Computed values

Crystal & Symmetry & Case & Method & Remark & Surface energy σ [J/m²] \\
\hline
Co4Pt2Cu & R-3m & (11-20) surface, 6.5 Å film & optB88-vdW & doubtful: it includes the strain energy of another functional's geometry & 2.35 \\
NbPtGe(010) surface & P2_1/m & 3.9 Å slab & r2SCAN+SOC & doubtful: it includes the strain energy of another functional's geometry & 1.71 \\
NiGeP3(010) surface & Cc & 15.8 Å slab & PET-OMat-S (machine-learned potential) & - & 0.73 \\
vacancy-ordered double perovskite Rb2HfCl6(111) surface & - & 5.8 Å slab & HSE06 & - & 0.05 \\
VCoSi & R-3m & (11-20) surface, 3.7 Å film & PBEsol & - & 2.24 \\
Sc2InSe(11-20) surface & P6_3/mmc & 5.4 Å slab & PBEsol & - & 1.04 \\
ordered Ba0.8Sr0.2Zn(101) surface & P4/mmm & 11.6 Å slab & r2SCAN+SOC & doubtful: it includes the strain energy of another functional's geometry & 0.64 \\
HfNi2Cu(100) surface & I4/mmm & 7.5 Å slab & HSE06 & doubtful: it includes the strain energy of another functional's geometry & 2.21 \\
SrV2O6(001) surface & C2/c & 5.6 Å slab & PET-OMat-S (machine-learned potential) & - & 0.32 \\
Nb4AgSnC2(11-20) surface & P-6m2 & 6.3 Å slab & r2SCAN+D3(BJ) & - & 2.49 \\
Ba5AuAg4(110) surface & P4/mmm & 8.5 Å slab & PBEsol & - & 0.50 \\
Cu3Si(0001) surface & P6_3/mmc & 8.1 Å slab & LDA & doubtful: it includes the strain energy of another functional's geometry & 1.46 \\
CsRb2MgBr5(100) surface & Immm & 10.5 Å slab & HSE06 & - & 0.15 \\
InAlAsSb & R3m & (11-20) surface, 10.8 Å film & r2SCAN+SOC & doubtful: it includes the strain energy of another functional's geometry & 0.51 \\
Ti2SnN(11-20) surface & R3m & 4.6 Å slab & HSE12s & doubtful: it includes the strain energy of another functional's geometry & 1.56 \\
Ca3Mg2Ag(110) surface & P4/mmm & 10.5 Å slab & HSE06 & doubtful: it includes the strain energy of another functional's geometry & 0.58 \\
ordered LaNiAs0.5P0.5(11-20) surface & P-6m2 & 4.1 Å slab & r²SCAN & - & 1.29 \\
Ti2WSi2(101) surface & P4/mbm & 10.6 Å slab & LDA & doubtful: it includes the strain energy of another functional's geometry & 2.83 \\
MoPt4(110) surface & I4/mmm & 5.8 Å slab & EAM (force field) & - & 2.20 \\
PtPd3(11-20) surface & P-6m2 & 4.1 Å slab & EAM (force field) & - & 2.08 \\
PdAu2Sn2Sb2(110) surface & C2/m & 7.9 Å slab & HISS+SOC & doubtful: it includes the strain energy of another functional's geometry & 0.63 \\
high-temperature BaSiO3(001) surface & - & 12.4 Å slab & PBEsol & - & 0.43 \\
Rb2ZnAsH & P21/m & (100) surface, 13.4 Å film & LDA & doubtful: it includes the strain energy of another functional's geometry & 0.17 \\
Ir8Rh(100) surface & I4/mmm & 4.1 Å slab & HSE06 & doubtful: it includes the strain energy of another functional's geometry & 3.24 \\
RbMnSe2(100) surface & I-4m2 & 3.9 Å slab & N12 & doubtful: it includes the strain energy of another functional's geometry & 0.29 \\
Hf3TiIn(001) surface & Cmcm & 6.5 Å slab & PBEsol & - & 1.79 \\
AgF2H(11-20) surface & R-3m & 9.2 Å slab & SevenNet-0+D3(BJ) (machine-learned potential) & - & 0.31 \\
Sc2AlNbO7(010) surface & Cm & 13.3 Å slab & vdW-DF3-opt1 & doubtful: it includes the strain energy of another functional's geometry & 1.39 \\
LaIrSb(10-10) surface & P-62m & 12.9 Å slab & HSE06 & doubtful: it includes the strain energy of another functional's geometry & 0.90 \\
SrPtZn & Pnma & (010) surface, 4.4 Å film & r2SCAN+SOC & - & 0.73 \\
CaLaO4 & Cm & (010) surface, 8.0 Å film & PBEsol & - & 0.77 \\
pyrite-type FeTe2(001) surface & Pa-3 & 12.4 Å slab & PBEsol & - & 0.98 \\